Computed values

GeSiO4 (Cmmm) / HSE06 / calculated band gap 5.09 eV
CrMnSe2 (Imm2) / MACE-MPA-0 (machine-learned potential) / compression modulus 57 GPa
LiMo3S6 (P-3m1) / GFN1-xTB (tight binding) / calculated band gap 0.00 eV
Ge13Si (R3m), biaxial ε∥ = -1.5%, (10-10) plane / PBEsol (remark: doubtful: the gap is so narrow that the bands may be crossed or inverted) / calculated direct band gap 0.067 eV
SnSi2O6 (C2), +1.6% biaxial strain in the (001) plane / PBEsol / total energy per atom referenced to zero strain 0.743 meV atom⁻¹ / mean in-plane normal stress in the tension-positive convention 0.861 GPa
PdNi3Ge4 (Pm) / SevenNet-0 (machine-learned potential) / frequency of the lowest Γ-point optical mode (negative values denote imaginary frequencies) 64.27 cm⁻¹
BaCaPb2O6 (P4/mmm) / PBEsol (remark: without LO-TO splitting) / ω_max(Γ) 686 cm⁻¹
SrZnSeTe (R3m) / PET-OMat-S (machine-learned potential) / volume per atom 28.1 Å3/atom